Calculated properties

GGA-PBEsol run on MgCdTi2O6 (R3, No. 146), Zr_Ti (site 1 of 2), 1 in 8 finished: ΔE_sub = -0.57 eV
GGA-PBEsol run on In2GaAl3N6 (Cm, No. 8), Zn_In (site 1 of 2), 1 in 6 finished: ΔE_sub = 1.15 eV
AM05 run on PbSi5Ge6 (P3m1, No. 156), As_Ge (site 2 of 6), 1 in 18 (remark: doubtful: it includes the strain energy of another functional's geometry) finished: ΔE_sub = 0.49 eV
PET-MAD-S 1.6 (machine-learned potential) run on In4AlP5 (I-4, No. 82), Ge_P (next to 4 In), 1 in 15 finished: ΔE_sub = 1.52 eV